Computed values

* rhombohedral CsTcF$_{6}$ [R-3m]: r2SCAN meta-GGA average Bader volume per Cs atom 35.4 Å³, average Bader volume per Tc atom 9.2 Å³, average Bader volume per F atom 17.1 Å³
* triclinic MoSe$_{4}$At [P-1]: r2SCAN+rVV10 average Bader volume per Mo atom 13.0 Å³, average Bader volume per Se atom 27.1 Å³, average Bader volume per At atom 46.9 Å³
* orthorhombic Hf$_{2}$ZrNiRh$_{2}$Al$_{3}$ [Amm2]: r2SCAN meta-GGA average Bader volume per Hf atom 13.9 Å³, average Bader volume per Zr atom 13.9 Å³, average Bader volume per Ni atom 24.6 Å³, average Bader volume per Rh atom 25.7 Å³, average Bader volume per Al atom 10.2 Å³
* silver subfluoride (Ag$_{2}$F): r2SCAN meta-GGA average Bader volume per Ag atom 16.6 Å³, average Bader volume per F atom 11.3 Å³
* tetragonal CaCu$_{2}$Ga$_{2}$ [I4/mmm]: r2SCAN meta-GGA average Bader volume per Ca atom 14.0 Å³, average Bader volume per Cu atom 17.1 Å³, average Bader volume per Ga atom 19.9 Å³
* monoclinic UZrSe$_{4}$ [C2/m]: r2SCAN+rVV10 average Bader volume per U atom 20.4 Å³, average Bader volume per Zr atom 13.7 Å³, average Bader volume per Se atom 34.2 Å³
* tetragonal Hf$_{2}$ZrRh [P4/mmm]: r2SCAN meta-GGA average Bader volume per Hf atom 18.4 Å³, average Bader volume per Zr atom 19.7 Å³, average Bader volume per Rh atom 22.5 Å³
* orthorhombic BaLaSi [Pnma]: r2SCAN meta-GGA average Bader volume per Ba atom 31.9 Å³, average Bader volume per La atom 28.4 Å³, average Bader volume per Si atom 41.3 Å³